Calculated properties

monoclinic ZrO2 (P21/c), F on O's site next to Nb on Zr's site, charge +1, spin 1/2, on the O site with 3 Zr at a mean 2.09 Å, about C1 symmetry, nucleus: Zr with 7 O at 2.05 to 2.31 Å, 3.5 Å from the atom with the most spin by HSE06 (remark: hardly checked against measurements for such a metal; the isotropic part is numerically unsure by about 3 MHz; the isotropic part lacks core polarization) => ⁹¹Zr isotropic hyperfine coupling constant -4.90 MHz